one additional B atom incorporated in an amorphous W2N matrix, mean over cells; r2SCAN (remark: not checked against measurements; the glass itself settled at a site, which makes this unsure; a most stable site has a host atom moved to another place, and a lower one may have been missed; a cell of the glass isn't fully settled; the settled glass's own saddles weren't calculated, which makes the barrier unsure; a learned potential made the glass); zero-point energy correction to the activation energy for diffusion -0.02 eV